PBEsol+DMFT predicts that hexagonal perovskite BaNiO3 (-3% uniaxial strain along [0001]) has a calculated band gap of 1.97 eV.

rVV10 gives Hf2NbSe2Te4 (space group P3m1) (+1% uniaxial strain along [11-20]) (remark: without LO-TO splitting) a highest Γ-point phonon frequency of 230 cm^-1.

DFT-PBEsol predicts that Ba2RuInO6 (space group Fm-3m) (remark: not the ground state) has a lowest optical phonon frequency at Γ (imaginary shown as negative) of -44.42 cm^-1.

DFT-HSE06 gives HfMoGe2 (space group Imm2) a formation energy of -0.12 eV per atom.

optB88-vdW predicts that MgMn2O8 (space group P-3m1) has a formation energy of -1.78 eV per atom.

PET-MAD-S 1.6 (machine-learned potential) predicts that ordered VW0.5Mo0.5 (space group Fm-3m) (at 1.5 GPa) has a volume per atom of 14.4 Å3/atom.

In the lab, Pt (Fm-3m) shows a plasma energy of 5.15 eV (fcc, optical). r2SCAN+SOC predicts that Pt (space group Fm-3m) has a mean density of states in a window of roughly ±0.2 eV centred on EF of 1.592 states/eV per atom, a Fermi velocity averaged over the Fermi surface of 4.078 10⁵ m/s, a ħω_p (directional average) of 7.567 eV and a product of resistivity and electron mean free path, averaged over directions of 4.355 10⁻¹⁶ Ω m².

PET-OMat-S (machine-learned potential) gives ZrTiZn (space group I4mm) a lowest optical phonon frequency at Γ (imaginary shown as negative) of 154.7 cm^-1.

DFT (LDA) gives Ca4Cu (space group Pm-3m) a calculated band gap of 0.00 eV.

DFT (LDA) predicts that β-MoSi2 has a lowest optical phonon frequency at Γ (imaginary shown as negative) of 199.6 cm^-1.

mBEEF predicts that IrCuAl3 (space group I4mm) has a mean density of states in a window of roughly ±0.2 eV centred on EF of 0.319 states/eV per atom.

r2SCAN+SOC gives In3GaNAs3 (space group P3m1) a mean density of states in a window of roughly ±0.2 eV centred on EF of 0.077 states/eV per atom.

GLLB-SC gives Na2CO3 (space group P63/mcm) a calculated band gap of 7.90 eV.

DFT-PBEsol gives Rb2K2Na4SeS3 (space group I4mm) an εs of 9.5.

MACE-MPA-0 (machine-learned potential) predicts that ordered LiMg0.5Cd0.5As (space group P-4m2) has a lowest optical phonon frequency at Γ (imaginary shown as negative) of 75.30 cm^-1.

PBEsol on HSE06 bands with spin–orbit coupling predicts that InNH2 (space group P3m1) has an isotropic average of the electron mobility at T = 300 K of 226.3 cm² V⁻¹ s⁻¹, an ab-plane electron mobility μe at T = 300 K of 276.8 cm² V⁻¹ s⁻¹, a 300 K electron mobility along the crystallographic c-axis of 125.3 cm² V⁻¹ s⁻¹, a direction-averaged hole drift mobility at 300 K of 13.02 cm² V⁻¹ s⁻¹ and a μh,ab (300 K) of 19.42 cm² V⁻¹ s⁻¹.